Computed values

Within PBEsol on HSE06 geometries, Ca on Hf's site next to Si on Hf's site in monoclinic HfO2 [P21/c] (charge -1, spin 1/2, about C1 symmetry, nucleus: Hf with 7 O at 2.02 to 2.33 Å, 3.54 Å from the atom with the most spin) (remark: this charge is never the stable one; the isotropic part lacks core polarization) is found to have an isotropic ¹⁷⁷Hf hyperfine coupling a of -9.52 MHz and an axial ¹⁷⁷Hf hyperfine coupling b (A∥ = a + 2b) of 0.67 MHz.